We ran PBEsol on CaAu4Al8Si (space group P4mm) and found that its DOS within ~0.4 eV of EF is 0.278 states/eV per atom.

We ran PBEsol on a beryllium atom occupying a gold lattice site (Be_Au) (next to 10 Au and 2 Sn) in zeta′-Au5Sn (site fraction 1/20) and found that its substitution energy E_sub is 0.38 eV.